DFT results

At the MS-PBEl level, AgBSnO4 [I-4] shows a formation energy of -1.4 eV/atom. According to DFT-PBEsol, titanium hafnium boride (TiHf₂B₆) [P6/mmm] has a formation energy of -1.1 eV/atom. According to r2SCAN+SOC, As₂B₄BiN [I4̄] has a formation energy of 0.4 eV/atom. According to DFT-r2SCAN, AlPOS3 [P1] has a formation energy of -1.2 eV/atom. According to DFT-PBEsol, intermetallic HfAgGa [Amm2] has a formation energy of -0.3 eV/atom. At the DFT (LDA) level, KTlS [P3m1] shows a formation energy of -0.8 eV/atom. At the SOGGA level, CNTa₂V₂ [P3m1] shows a formation energy of -0.8 eV/atom. According to DFT-HSE06, ZrSSe [Pnma] has a formation energy of -1.6 eV/atom. At the DFT-PBEsol level, HgSc₂Se₂Te₂ [C2] shows a formation energy of -0.8 eV/atom. At the PET-OMat-S (machine-learned potential) level, CN₄Nb₄Ta [P6̄m2] shows a formation energy of -1.0 eV/atom. At the RPA@r2SCAN level, vanadium palladium silicide (VPdSi₂) [P4/mmm] shows a formation energy of -0.2 eV/atom. According to DFT-r2SCAN, As₂Ga₄PSb [R3m] has a formation energy of -0.4 eV/atom.